First-principles data

Within transition-state theory on rev-vdW-DF2//r2SCAN+rVV10 (no better than guessing on published processes), the initial uptake of tricarbonyl(trimethylenemethane)ruthenium after the inhibitor (dimethylamino)trimethylsilane (100 Pa; a layer with a one-molecule gap in each cell wherever it stays) on amorphous Si3N4 with 4.3 NH2 and 4.3 NH per nm² versus amorphous SiO2 with 4.1 OH per nm² (precursor at 10 Pa) (remark: this method missed its lab check on sticking probabilities; first steps on ideal surfaces, not a film's selectivity; one patch of a glass that a learned potential made; the limits are for a further step that takes 1 s or no time; the reference surface relaxed to a lower form; the slab has a lower form; this approach missed its lab check on selectivity; uptake on SiO2 is rough) is found to have a lower limit of log10 of the uptake rate on Si3N4 over that on SiO2 at 150 °C of 5.0, a lower limit of log10 of the uptake rate on Si3N4 over that on SiO2 at 250 °C of 2.4, an upper end of the estimated range of log10 of the Si3N4-to-SiO2 uptake rate ratio at 150 °C of 10.2 and an upper end of the estimated range of log10 of the Si3N4-to-SiO2 uptake rate ratio at 250 °C of 10.4.